{"formula": "HfAgPtPd", "sg": "Pmmm, orthorhombic", "xc": "DFT-HSE06", "remark": "doubtful: it includes the strain energy of another functional's geometry", "formation enthalpy [eV per atom]": -0.62}
{"formula": "W2IrCuAl2", "sg": "F222, orthorhombic", "xc": "PET-OMAD-S (machine-learned potential)", "min. optical phonon freq. at Γ (imag. as negative) [cm⁻¹]": 81.86}